{"compound": "trigonal GeSi5C5Sn", "space_group": "P3m1", "system": "biaxially strained by +1.6% in the (0001) plane", "method": "HSE", "mean density of states in a window of roughly ±0.4 eV centred on EF [states/eV per atom]": 0.084}
{"compound": "SiSn", "space_group": "I213", "method": "GGA-PBEsol", "mean density of states in a window of roughly ±0.4 eV centred on EF [states/eV per atom]": 0.385}
{"compound": "V10InGa", "space_group": "C2/m", "method": "r²SCAN", "mean density of states in a window of roughly ±0.4 eV centred on EF [states/eV per atom]": 0.901, "highest Γ-point phonon frequency of the simulation cell [cm-1]": 333.5, "mixing energy relative to V5In and V5Ga in the Cmmm structure [meV per atom]": 9.861}
{"compound": "monoclinic Zn2MgSrGe2", "space_group": "C2/m", "method": "r²SCAN", "mean density of states in a window of roughly ±0.4 eV centred on EF [states/eV per atom]": 0.131}
{"compound": "trigonal TiPbS2Se2", "space_group": "P3m1", "method": "rVV10", "mean density of states in a window of roughly ±0.4 eV centred on EF [states/eV per atom]": 0.519}
{"compound": "cubic ZnNiAs", "space_group": "F-43m", "method": "LAK", "mean density of states in a window of roughly ±0.4 eV centred on EF [states/eV per atom]": 0.408}
{"compound": "tetragonal Co2CaB2O", "space_group": "I4/mmm", "method": "HSE", "mean density of states in a window of roughly ±0.4 eV centred on EF [states/eV per atom]": 0.100, "highest Γ-point phonon frequency of the simulation cell [cm-1]": 645.4}
{"compound": "triclinic Zn2Sn2AsBi2Sb", "space_group": "P1", "method": "GGA-PBEsol", "mean density of states in a window of roughly ±0.4 eV centred on EF [states/eV per atom]": 0.100, "highest Γ-point phonon frequency of the simulation cell [cm-1]": 230.7, "mixing energy relative to Zn2Sn2AsSb3 and Zn2Sn2AsBi3 in the C2 structure [meV per atom]": -0.597}